{"compound": "C8H16Cl2O4Pu", "space_group": "P-1, #2", "method": "r2SCAN+rVV10", "occupation n_2p per C atom": 2.9, "VBM-referenced center of mass of the occupied C 2p partial DOS [eV]": -4.08, "occupation n_2p per O atom": 4.2, "VBM-referenced center of mass of the occupied O 2p partial DOS [eV]": -3.47, "occupation n_3p per Cl atom": 5.4, "VBM-referenced center of mass of the occupied Cl 3p partial DOS [eV]": -0.94}
{"compound": "H14SiC4N2F6", "space_group": "P-1, #2", "method": "r2SCAN+rVV10", "occupation n_2p per N atom": 4.0, "VBM-referenced center of mass of the occupied N 2p partial DOS [eV]": -5.31, "occupation n_1s per H atom": 0.6, "VBM-referenced center of mass of the occupied H 1s partial DOS [eV]": -3.89, "occupation n_3p per Si atom": 0.6, "VBM-referenced center of mass of the occupied Si 3p partial DOS [eV]": -3.87}
{"compound": "Au3C6Cs2N6Na", "space_group": "P63/mmc, #194", "method": "r2SCAN", "occupation n_2p per N atom": 3.6, "VBM-referenced center of mass of the occupied N 2p partial DOS [eV]": -2.94}
{"compound": "Sc6GeAs2Se3", "space_group": "C2/m", "method": "r2SCAN", "occupation n_3d per Sc atom": 1.8, "barycentre of the filled part of the Sc 3d band referenced to the Fermi energy [eV]": -3.11, "occupation n_4s per Ge atom": 1.4, "barycentre of the filled part of the Ge 4s band referenced to the Fermi energy [eV]": -8.77, "occupation n_4p per Ge atom": 3.4, "barycentre of the filled part of the Ge 4p band referenced to the Fermi energy [eV]": -2.20}
{"compound": "CuLiMn2O6", "space_group": "Cm, #8", "method": "r2SCAN+U", "occupation n_3d per Cu atom": 9.1, "VBM-referenced center of mass of the occupied Cu 3d partial DOS [eV]": -3.89, "occupation n_3d per Mn atom": 4.8, "VBM-referenced center of mass of the occupied Mn 3d partial DOS [eV]": -3.69, "occupation n_2p per O atom": 4.9, "VBM-referenced center of mass of the occupied O 2p partial DOS [eV]": -2.75}
{"compound": "Ag3F8Ge", "space_group": "C222, #21", "method": "r2SCAN", "occupation n_2p per F atom": 5.6, "barycentre of the filled part of the F 2p band referenced to the Fermi energy [eV]": -4.46}
{"compound": "C10H12CuN4O6", "space_group": "P-1, #2", "method": "r2SCAN+rVV10", "occupation n_3d per Cu atom": 9.3, "VBM-referenced center of mass of the occupied Cu 3d partial DOS [eV]": -2.03, "occupation n_2p per C atom": 2.4, "VBM-referenced center of mass of the occupied C 2p partial DOS [eV]": -5.40, "occupation n_2p per O atom": 4.8, "VBM-referenced center of mass of the occupied O 2p partial DOS [eV]": -3.88}
{"compound": "Cu2MgRh", "space_group": "F-43m, #216", "method": "r2SCAN", "occupation n_4d per Rh atom": 8.9, "barycentre of the filled part of the Rh 4d band referenced to the Fermi energy [eV]": -2.13, "occupation n_3d per Cu atom": 9.8, "barycentre of the filled part of the Cu 3d band referenced to the Fermi energy [eV]": -2.83}
{"compound": "BaFe4O7Yb", "space_group": "P21, #4", "method": "r2SCAN+U", "occupation n_5p per Ba atom": 5.9, "VBM-referenced center of mass of the occupied Ba 5p partial DOS [eV]": -12.75, "occupation n_5d per Yb atom": 1.2, "VBM-referenced center of mass of the occupied Yb 5d partial DOS [eV]": -4.54, "occupation n_4f per Yb atom": 13.2, "VBM-referenced center of mass of the occupied Yb 4f partial DOS [eV]": -1.67}
{"compound": "INaNi2O6", "space_group": "R3, #146", "method": "r2SCAN+U", "occupation n_3d per Ni atom": 8.2, "VBM-referenced center of mass of the occupied Ni 3d partial DOS [eV]": -2.61, "occupation n_5p per I atom": 1.4, "VBM-referenced center of mass of the occupied I 5p partial DOS [eV]": -6.60, "occupation n_2p per O atom": 5.1, "VBM-referenced center of mass of the occupied O 2p partial DOS [eV]": -2.93}
{"compound": "C6H8CaN2O8S2", "space_group": "P-1", "method": "r2SCAN+rVV10", "occupation n_1s per H atom": 0.4, "VBM-referenced center of mass of the occupied H 1s partial DOS [eV]": -7.04, "occupation n_3p per S atom": 3.7, "VBM-referenced center of mass of the occupied S 3p partial DOS [eV]": -3.23}
{"compound": "Cs2S6TiU2", "space_group": "C2/m, #12", "method": "r2SCAN+rVV10", "occupation n_5p per Cs atom": 6.0, "barycentre of the filled part of the Cs 5p band referenced to the Fermi energy [eV]": -9.84, "occupation n_6d per U atom": 2.3, "occupation n_5f per U atom": 2.9, "barycentre of the filled part of the U 5f band referenced to the Fermi energy [eV]": -0.98, "occupation n_3d per Ti atom": 2.6}
{"compound": "Zr3Ir2AuAl3", "space_group": "P-62m", "method": "r2SCAN", "occupation n_4d per Zr atom": 3.0, "barycentre of the filled part of the Zr 4d band referenced to the Fermi energy [eV]": -2.77, "occupation n_5d per Ir atom": 8.0, "barycentre of the filled part of the Ir 5d band referenced to the Fermi energy [eV]": -3.22, "occupation n_5d per Au atom": 9.5, "barycentre of the filled part of the Au 5d band referenced to the Fermi energy [eV]": -6.31}
{"compound": "Ba2ZnBi5", "space_group": "I4mm", "method": "r2SCAN+rVV10", "occupation n_6p per Bi atom": 3.7, "barycentre of the filled part of the Bi 6p band referenced to the Fermi energy [eV]": -2.24}
{"compound": "CoGe2Tm", "space_group": "Cmcm, #63", "method": "r2SCAN", "occupation n_5d per Tm atom": 2.2, "barycentre of the filled part of the Tm 5d band referenced to the Fermi energy [eV]": -3.02, "occupation n_3d per Co atom": 8.1, "barycentre of the filled part of the Co 3d band referenced to the Fermi energy [eV]": -1.68, "occupation n_4s per Ge atom": 1.3, "barycentre of the filled part of the Ge 4s band referenced to the Fermi energy [eV]": -9.29}
{"compound": "CuLa2O6Rh", "space_group": "P-1, #2", "method": "r2SCAN+U", "occupation n_4d per Rh atom": 7.0, "barycentre of the filled part of the Rh 4d band referenced to the Fermi energy [eV]": -3.38, "occupation n_2p per O atom": 4.8, "barycentre of the filled part of the O 2p band referenced to the Fermi energy [eV]": -3.24}